Relaxed structures from a DFT study of the reaction Si2Cl6* → SiCl2SiCl3* + Cl* on Si-terminated tetragonal MoSi2(112) precovered with 8.1 CO per nm²

They can include metastable forms and reference structures, such as a clean host or a free molecule. Learned potentials proposed many of the starting structures, and made any amorphous part.

A slab (C10Mo24O10Si60), relaxed in rev-vdW-DF2 with the first 48 atoms held:
104
Lattice="12.8556 0 0 -3.222 9.6417 0 0 0 30" pbc="T T F"
Si 3.178 3.18 6
Si 9.606 3.18 6
Si -0.039 6.394 6
Si 6.389 6.394 6
Si 3.172 9.608 6
Si 9.6 9.608 6
Si 5.609 2.397 6.673
Si 12.036 2.397 6.673
Si 2.392 5.611 6.673
Si 8.82 5.611 6.673
Si -0.825 8.825 6.673
Si 5.603 8.825 6.673
Mo 1.581 1.583 7.321
Mo 8.009 1.583 7.321
Mo 4.793 4.797 7.321
Mo 11.22 4.797 7.321
Mo 1.576 8.011 7.321
Mo 8.004 8.011 7.321
Si 3.982 0.769 7.968
Si 10.41 0.769 7.968
Si 0.765 3.983 7.968
Si 7.193 3.983 7.968
Si 3.977 7.197 7.968
Si 10.404 7.197 7.968
Si 3.196 3.199 8.641
Si 9.624 3.199 8.641
Si -0.02 6.413 8.641
Si 6.407 6.413 8.641
Si 3.191 9.627 8.641
Si 9.619 9.627 8.641
Mo 5.597 2.385 9.289
Mo 12.024 2.385 9.289
Mo 2.38 5.599 9.289
Mo 8.808 5.599 9.289
Mo -0.836 8.813 9.289
Mo 5.591 8.813 9.289
Si 1.57 1.571 9.937
Si 7.997 1.571 9.937
Si 4.781 4.785 9.937
Si 11.209 4.785 9.937
Si 1.564 7.999 9.937
Si 7.992 7.999 9.937
Si 4 0.787 10.609
Si 10.428 0.787 10.609
Si 0.784 4.001 10.609
Si 7.212 4.001 10.609
Si 3.995 7.215 10.609
Si 10.423 7.215 10.609
Mo -0.067 6.388 11.239
Mo 0.01 0.004 11.297
Mo 3.231 3.203 11.308
Mo 9.593 3.163 11.31
Mo 3.167 9.623 11.253
Mo 6.44 6.42 11.431
Si 8.901 5.529 11.828
Si -0.741 8.736 11.821
Si 5.563 2.387 11.934
Si 2.362 5.646 11.919
Si 5.534 8.872 11.853
Si 12.001 2.382 12.06
Si 1.543 1.777 12.484
Si 8.176 8.187 12.524
Si 8.012 1.56 12.612
Si -1.578 4.839 12.653
Si 4.813 4.86 12.655
Si 1.386 7.869 12.934
Mo 0.849 4.075 13.158
Mo 10.404 7.169 13.242
Mo 3.913 0.785 13.272
Mo 10.357 0.763 13.298
Mo 3.929 7.248 13.297
Mo 7.229 3.876 13.43
Si 3.123 9.488 13.696
Si 9.709 3.204 13.817
Si -1.911 9.517 13.833
Si 3.172 3.176 13.877
Si 6.287 7.827 13.947
Si 8.033 6.214 13.984
Si -0.186 6.538 14.091
Si 6.029 1.909 14.518
Si 2.507 5.582 14.641
Si 12.342 0.984 14.918
Si 5.124 4.374 14.995
C 9.433 0.845 15.072
C 3.764 0.082 15.152
Si -0.226 3.293 15.248
C 0.75 5.357 15.154
C 10.255 7.304 15.24
C 3.914 7.77 15.244
C 7.707 3.772 15.37
C 10.787 3.871 15.372
O 8.927 0.891 16.121
C 5.27 2.646 16.108
C 3.703 5.157 16.131
O 0.473 4.487 16.244
O 10.371 4.626 16.21
O 0.489 9.311 16.237
O 10.178 7.452 16.39
O 3.914 8.075 16.37
O 7.889 3.718 16.518
C 12.131 0.417 16.684
O 4.914 2.399 17.212
O 3.593 5.193 17.314
O 11.971 0.188 17.796
